Simulation summary

crystal  space group  functional  remark  energy liberated by reaction with solid Al [eV per Al atom]
hexagonal LaNi3In2  P6/mmm  r2SCAN meta-GGA  the crystal is unstable  2.79
ZrGe3  Cmcm  r2SCAN meta-GGA  the crystal is unstable  1.73